Calculated properties

Ag2Au (I4/mmm) by DFT-PBEsol → formation energy -0.04 eV per atom
rhombohedral ZrSrO₃ (R-3c, No. 167) by r2SCAN+D3(BJ) → formation energy -3.64 eV per atom [measured: ZrSrO3 (Pnma): formation enthalpy -3.665 eV/atom (298 K)]
hexagonal SrNaCO₃F (P-6m2, No. 187) by MS2 → formation energy -2.31 eV per atom
tetragonal Li₃SbS₄ (I-42m, No. 121) by DFT-HSE06 → formation energy -0.95 eV per atom
Rb4MgP2 (R-3m) by MACE-MPA-0 (machine-learned potential) → formation energy -0.26 eV per atom
CaO (Cmcm) by SCAN → formation energy -3.19 eV per atom [measured: CaO (Fm-3m): formation enthalpy -152 kcal/mol (heat of oxidation per mole of metal)]
orthorhombic Au₂RaF₆ (Immm, No. 71) by DFT-r2SCAN → formation energy -2.01 eV per atom
rhombohedral ZnPb₃Se₂Te₂ (R3m, No. 160) by mBEEF (remark: doubtful: it includes the strain energy of another functional's geometry) → formation energy -0.37 eV per atom
tetragonal InCuSb (P4/nmm, No. 129) by MACE-MPA-0 (machine-learned potential) → formation energy 0.06 eV per atom
Cs2K2Mg4SbAs3 (I4mm) by DFT-PBEsol → formation energy -0.64 eV per atom
cubic IrWTa₂ (Fm-3m, No. 225) by DFT-r2SCAN → formation energy -0.35 eV per atom
Cu2MoBr6 (R-3) by DFT (LDA) (remark: doubtful: it includes the strain energy of another functional's geometry) → formation energy -0.62 eV per atom